First-principles data

We ran HSE06 ΔSCF on r²SCAN+rVV10 geometries on a C atom (in CH3O; bonded to 3 H and O) of reacted SiPh(OMe)3 (split into C8H11O2Si (on O) and CH3O (on Si)) on dried non-crystalline SiO2 with strained, surface-exposed Si and free OH at an areal density of 1.4 nm⁻² (surface coverage 0.69 nm⁻²) (remark: not checked against measurements; one small patch, and a learned potential made the glass; the surface is metastable, as it has a lower form; other products may be lower) and found that its core-level C 1s binding-energy shift (relative to C bonded to 3 H and O in gaseous SiPh(OMe)3) is -0.54 eV.